DFT results

S_i migration in Rh [Fm-3m, #225] (P_S2 = 1 bar, hypothetical dilute solution with compound formation suppressed) was studied in RPBE + harmonic transition-state theory on rescaled r2SCAN geometries and vibrations (remark: not checked against measurements; the small cell strains the saddle, raising its energy), where its log10 P (permeability in atoms/m/s, T = 100 °C) equals -24.7, its log10 P (permeability in atoms/m/s, T = 400 °C) equals -6.0 and its log10 P (permeability in atoms/m/s, T = 800 °C) equals 2.8.